DFT-PBEsol gives Fe4Ni5 [I4/m] (at 15 GPa) a relative volume change of -6.045 %.
HSE06+D3 gives MoSe2 [P-6m2] (at 1 GPa) a relative volume change of -2.657 %.
DFT-r2SCAN gives tetragonal Ga2AsBi [I-42d, No. 122] (at p = 1.5 GPa) a relative volume change of -2.510 %.
DFT-HSE06 predicts that trigonal CaSn2S3 [P-3m1, No. 164] (at p = 3 GPa) has a relative volume change of -4.558 %.